Calculated properties

Task: estimate the PBE+U result for Rb2Ni3MnF12 in R-3m.
Answer: computed Eg sampled on the k-grid (possibly larger than the full-zone gap, set to 0 when less than 0.1 eV) 0.76 eV